Computed values

formula & case & method & remark & mean QTAIM charge of the cations in cation plane 1 from the surface (top and bottom averaged) [e] & mean QTAIM charge of the cations in cation plane 2 from the surface (top and bottom averaged) [e] & mean QTAIM charge of the cations in cation plane 3 from the surface (top and bottom averaged) [e] \\
\hline
isolated slab with 5 metal-atom layers built from bulk P42/nmc HfO2 in the (101) orientation & orientation given for a 3.6 × 3.6 × 5.2 Å bulk cell, 1 × 2 nitrogen atoms replacing 1 × 3 oxygen atoms per 45 Å² cell on each face & r2SCAN+rVV10 & not checked against measurements; it may have no barrier to the lower form; only metastable & 2.58 & 2.63 & 2.68 \\